At the a collision-limit estimate on PBE0-D3(BJ) level, the gas-phase reaction ReMe(CO)5 → ReMe(CO)4 + CO (remark: not checked against measurements) shows a log10 of an upper bound on the high-pressure rate constant in s⁻¹ (200 °C) of 0.7, a log10 of an upper bound on the high-pressure rate constant in s⁻¹ (300 °C) of 3.9 and a log10 of an upper bound on the high-pressure rate constant in s⁻¹ (400 °C) of 6.1. At the r2SCAN level, cerium-doped Hf0.5Zr0.5O2, antipolar orthorhombic phase (Pbca), dopant concentration 6.25% of cation sites (Hf15Zr15Ce2O64 SQS supercell, one configuration, matched to the polar phase's (111) plane at +1% biaxial strain, own lowest-energy orientation) (remark: not checked against measurements) shows a theoretical band gap (counting any defect levels) of 2.38 eV. At the r2SCAN level, H at the Σ3 symmetric tilt boundary with (112) boundary plane and [1-10] tilt axis in fcc Cu (solute at its minimum-energy site, area per solute 0.63 nm²) shows a shortest H-Cu distance from the solute of 1.73 Å, a Bader charge of the H solute of -0.27 e and a Voronoi volume of the H solute of 6.9 Å³. At the RPBE level, a Sn substitutional (Sn_Ag) in cubic silver [Fm-3m] (remark: the same calculation in PBEsol missed its lab check) shows an isotropic principal value of the elastic dipole (positive if it expands the crystal) of 2.6 eV. According to PBEsol ΔSCF on r2SCAN+rVV10 geometries, an O atom (bonded to C, and to Ir of the surface) of intact adsorbed CoCp(CO)2 on Ir(111) (clean surface) (surface coverage 0.98 nm⁻²) (remark: not checked against measurements; partly dissociated, with a bond stretched by over 18%; at best metastable, as a reacted form is lower) has a core-level O 1s binding-energy shift (relative to O bonded to C in gaseous CoCp(CO)2, after adding the adsorbate-free surface's work function) of -2.84 eV. According to r2SCAN + T-matrix and Boltzmann transport, an interstitial Mg atom (Mg_i) in cubic diamond (carbon) (defects of charge +2 at 1×10²⁰ cm⁻³, 300 K, single-mode relaxation time approximation, no scattering by free electrons or holes) (remark: this method missed its lab check on dopants that give free carriers) has a phonon frequency (below which 50% of the heat is carried) of 4.3 THz and a phonon mean free path (below which 50% of the heat is carried) of 2500 nm. At the r2SCAN+rVV10 level, atomic hydrogen on an amorphous HfO2 surface with 6.7 OH groups per nm² (coverage of 0.84 nm⁻²) (remark: one small patch, and a learned potential made the glass) shows a deformation energy of the surface of 1.92 eV, an interaction energy of the deformed adsorbate and surface of -2.64 eV, a nonlocal dispersion term of the adsorption energy of -0.06 eV, a zero-point energy change on adsorption of 0.31 eV and a highest harmonic wavenumber of the adsorbate of 3718 cm-1. According to r2SCAN ΔSCF on r2SCAN+rVV10 geometries, a surface O atom (bonded to 2 Zr; 0.2 Å below the surface's top heavy atom; one of 8 alike) of bare m-ZrO2(001) surface (remark: its lab check passed, but had no case like this; the surface is metastable, as it has a lower form) has a core-level O 1s binding energy (from the vacuum level, calibrated to one measured line) of 534.88 eV, a core-level O 1s binding-energy shift (relative to the substrate's own line) of -0.79 eV, an initial-state part of the O 1s shift (relative to the substrate's own line) of -0.79 eV and a final-state (screening) part of the O 1s shift (relative to the substrate's own line) of 0.00 eV. At the r2SCAN+rVV10 level, orthorhombic HfO2 (Pbcn, nonpolar) with cation substitution levels of 3.12% Al and 3.12% Sc and a compensating O-site vacancy fraction of 1.56% (relaxed lattice parameters and positions (zero stress), one Hf30AlScO63 SQS, no configurational averaging) (remark: not checked against measurements) shows an energy relative to the polar Pca21 phase of 63.6 meV per formula unit. According to PBE0-D3(BJ), the gas-phase reaction CF3I → CF2I + F has a C-F distance to the leaving ligand in the reactant of 1.324 Å, a total Wiberg-Mayer bond order to the leaving ligand of 0.92, a relaxed force constant of the bond that breaks of 570 N/m, a Bader charge on the leaving ligand in the reactant of -0.65 e and an electronic dissociation energy to unrelaxed fragments of 499 kJ/mol. According to PBEsol ΔSCF on r2SCAN+rVV10 geometries, an O atom (in C5H8O2; bonded to C, and to Si of the surface) of reacted acetylacetone (enol) (turned into C6H11O2 (with CH3 from the slab, on Si)) on amorphous SiO2 with 4.1 Si-CH3 per nm² (coverage 0.69 per nm²) (remark: not checked against measurements; one small patch, and a learned potential made the glass; other products may be lower) has a core-level O 1s binding-energy shift (relative to O bonded to C in gaseous Hacac) of 0.29 eV. According to ωB97M-V/SMD//B3LYP-D4 with no outer waters, the complexation of aqueous [Si(OH)4] by HF to form [SiF(OH)3] with loss of H2O (remark: not checked against measurements, and ωB97M-V/SMD's mean absolute error on binding constants is 8.1 log units) has a log10 of the equilibrium constant at 25 °C of 6.5 and a standard Gibbs energy of reaction at 25 °C of -37.2 kJ/mol. According to PBE0-D3(BJ)//ωB97X-D3(BJ), gaseous Pt(OAc)2 (name: bis(acetato)platinum) (remark: not checked against measurements) has a vertical ionization energy of 8.80 eV, an adiabatic ionization energy of 8.60 eV, an adiabatic electron affinity of 1.34 eV and an anion vertical detachment energy of 3.28 eV. At the r2SCAN-D4//ωB97X-D3(BJ) level, the appearance of H⁺ from gaseous AlHCl under electron impact (co-products: AlCl + 2 e⁻) (remark: not checked against measurements) shows a thermochemical threshold energy at 0 K of 15.35 eV. At the HSE06 on r2SCAN geometries level, a Ga atom (bonded to 5 O; 3.72 Å from the defect) at an O vacancy (charge +2; the missing O was bonded to 1 In and 2 Ga; nearest metals In at 2.2 Å, Ga at 2.7 Å, Ga at 2.8 Å, In at 3.3 Å and Ga at 3.5 Å) in amorphous In-Ga-Zn oxide (In:Ga:Zn = 1:4:1) (remark: such values missed their lab check; a learned potential made the glass) shows a quadrupole coupling C_Q of ⁷¹Ga of -14.4 MHz. According to HSE06, the complex formed by an interstitial H atom and an interstitial H atom (H_i–H_i) in zircon-type hafnium silicate (charge -1, spin 1/2, about C2 symmetry, nucleus: O with 1 Si at 1.63 Å and 2 Hf at 2.16 to 2.22 Å, 2.4 Å from the atom with the most spin, mean of 2 alike) (remark: this charge is never the stable one) has a principal ¹⁷O hyperfine value (smallest in size) of -18.9 MHz, a principal ¹⁷O hyperfine value (middle in size) of -19.0 MHz, a principal ¹⁷O hyperfine value (largest in size) of -30.1 MHz and a core-polarization part of the isotropic ¹⁷O hyperfine coupling of 2.49 MHz. At the ωB97M-V//ωB97X-D3(BJ) level, the electron-attachment-induced cleavage of vapor-phase ReS3 into neutral ReS2 and the atomic sulfur anion (remark: not checked against measurements) shows a thermochemical threshold energy at 0 K of 2.64 eV. At the a mean-field microkinetic model on optB88-vdW//rev-vdW-DF2 (worse than guessing on published processes) level, thermal ALD of RhAl on Al/Rh-terminated RhAl(110) from [RhCl(CO)2]2, then Al(C2H5)3 (doses: 10 Pa for 2 s then 100 Pa for 10 s, with 5 s purges) (remark: this model missed its lab check; growth from the precursor alone may be false; the model has no sink for the precursor's carbon, so any that stays limits growth; unlimited, CVD-like growth from an endless supply of gas, with solid C favoured) shows a net Al growth per cycle (400 °C) of 41 atoms/nm² and a net Rh growth per cycle (400 °C) of 41 atoms/nm². At the PBEsol on r2SCAN geometries level, Co migration by the interstitial mechanism in TiC [Fm-3m] (remark: not checked against measurements) shows a migration barrier (in all three dimensions) of 0.83 eV and a solution energy at the highest saddle (against bulk Co) of 6.43 eV. At the rev-vdW-DF2 level, CH3CHCH on the Si-terminated C49-TiSi2(021) surface (a < c < b) shows a shortest bond from adsorbate C to surface Si of 1.86 Å, a shortest bond from adsorbate C to surface Ti of 2.45 Å, a longest C-H bond length within the adsorbate of 1.10 Å and a longest C-C bond length within the adsorbate of 1.50 Å. At the r2SCAN+rVV10 level, the reaction H2O(g) → OH* + H* (dissociative adsorption; OH goes to the Si atom and H to the C atom) at an atom of a step's edge and a top atom bonded to it (bare C and bare Si) on stepped 4H-SiC(0001) surface with bilayer steps, H-terminated except at the reaction site (in-plane supercell area 2.62 nm²) (remark: not checked against measurements) shows an adsorption energy before reaction (negative if bound) of -1.31 eV and a reaction energy (from the separated reactants to the product) of -4.03 eV. According to r2SCAN, an O atom (bonded to 1 In, 1 Ga and 2 Zn; 3.16 Å from the defect) at an O vacancy (charge 0; the missing O was bonded to 1 In, 2 Ga and 1 Zn; nearest metals Ga at 1.6 Å, In at 1.6 Å, Zn at 1.9 Å, Ga at 3.2 Å and Ga at 3.2 Å) in non-crystalline In–Ga–Zn oxide with [In]:[Ga]:[Zn] = 1:2:1 (remark: not checked against measurements; a learned potential made the glass; includes a lasting rearrangement of the glass; with the core hole its sign may differ) has an initial-state O 1s binding-energy shift (relative to its element's mean in the defect-free film) of -0.13 eV and an initial-state O 1s binding-energy shift (relative to the same atom without the defect) of 0.15 eV. At the RPBE level, cubic germanium [Fd-3m] (uniaxial strain ε_zz, z ⊥ (100), ε_xx = ε_yy = ε_xy = 0) (remark: not checked against measurements) shows an ideal strength in uniaxial strain (first peak of the true stress) of 13.8 GPa and an engineering tensile strain at the peak stress of 33 %. At the r2SCAN+rVV10 level, AlN (wurtzite), Ca content 8.33% and Hf content 8.33% of cation sites ((0001) film, -1% biaxial strain, one Al40Ca4Hf4N48 SQS) shows a mean Born effective charge of N (perpendicular to c) of -2.62 e and a mean Born effective charge of N (along c) of -2.78 e. According to r2SCAN, V_Pd-V_Al divacancy in trigonal Pd2Al3 [P-3m1] (remark: this method missed its lab check on diffusion in compounds) has an effective formation energy (stoichiometric crystal at 300 °C) of 2.78 eV. At the r2SCAN level, cubic silicon [Fd-3m] ((110) biaxial tension, equal in-plane strains, zero out-of-plane normal stress) shows a lowest phonon frequency (over a small supercell's wavevectors without the translations, negative if imaginary, at 14% biaxial strain) of 3.99 THz. At the r2SCAN+rVV10 level, the reaction Zr-O + H2O → Zr-OH + H-O of one molecule with one Zr-O bond in a-Zr2Al2O7 (at one 2.28 Å bond picked as typical, with the attacked Zr bonded to 8 O, and the leaving O to 2 Al and 2 Zr at angles of 99°, 102° and 135° to the bond, before the molecule comes) (remark: a learned potential made the glass) shows a Bader charge of the attacked Zr of 2.65 e and a Bader charge of the leaving O of -1.54 e. At the LAK on r2SCAN geometries level, an In atom (bonded to 6 O at 2.14 to 2.34 Å) in non-crystalline In–Ga–Zn oxide with [In]:[Ga]:[Zn] = 2:1:1 (undefected host, quenched structure no. 6) (remark: such values missed their lab check, which had only other elements; a learned potential made the glass) shows a quadrupole coupling C_Q of ¹¹⁵In of 169 MHz. At the RPBE//rev-vdW-DF2 level, the dissociation step Al(N(CH3)2)3I(ad) → Al(N(CH3)2)3(ad) + I(ad) on the Al/Sc-terminated Al3Sc(111) slab (remark: this method puts whole depositions too far uphill) shows a reaction energy (each species adsorbed separately) of -0.63 eV. According to rev-vdW-DF2, atomic fluorine incorporated interstitially just below the (110)-oriented W surface (F adlayer at 5.3 at./nm² (3 at./cell), most weakly held atom buried at its energetically preferred site no more than 2.15 Å down, rest of the layer still on the surface) has a largest displacement of a host atom (in the cell, from all its F atoms together) of 0.67 Å and a strain energy of the host lattice (in the cell, from all its F atoms together) of 3.19 eV. At the r2SCAN level, hexagonal silicon nitride [P63/m] (β-Si3N4 structure, (01-10)[2-1-10] shear, other stress components relaxed) (remark: past the peak, where the crystal may have given way) shows a distance between the Si-N neighbours that the load stretches most (at 20.6% shear strain) of 1.790 Å. At the r2SCAN+rVV10 level, t-Hf0.5Zr0.5O2 (space group P42/nmc) co-doped with 12.5% La and 6.25% Si on cation sites plus 3.12% compensating V_O per O site (relaxed lattice parameters and positions (zero stress), one Hf13Zr13La4Si2O62 SQS, no configurational averaging) (remark: this method missed its lab check; the tetragonal cell is distorted, and is tetragonal only on average) shows a mean static permittivity (at fixed strain) of 26.4, a lowest principal static permittivity (at fixed strain) of 24.3, a middle principal static permittivity (at fixed strain) of 26.3 and a highest principal static permittivity (at fixed strain) of 28.6.